Task: estimate the PBEsol ΔSCF on r2SCAN geometries result for a Zr atom (bonded to 4 O at 2.02 to 2.17 Å and 1 N at 2.22 Å; 2.0 Å from the defect's centre; 2.3 Å into the monoclinic ZrO2(010) from the electrode's outer plane) at an O vacancy (2.0 Å into the monoclinic ZrO2(010) from the electrode's outer plane) in a stack of monoclinic ZrO2(010) sandwiched between TiN(001) electrodes (remark: atoms' shifts narrowly missed their lab check; one small model of the interface; the stack has a lower, rebuilt form; the stack's own moments are left out; a final state screened by an electron from the metal, up to 1 eV under the poorly screened one; the oxide's binding energies are probably too high).
Answer: offset of the solid's Fermi-referenced Zr 3d binding energy from the vacuum-referenced Zr 3d ionization energy of gaseous ZrF4 -9.86 eV